DFT results

[RPBE] interstitial O at the Σ5 (310)[001] symmetric tilt grain boundary in CsCl-type NiAl, 1.29 solute atoms per nm² (remark: not checked against measurements): segregation energy from the same sort of site in bulk NiAl (negative if bound) (most stable site) = -1.91 eV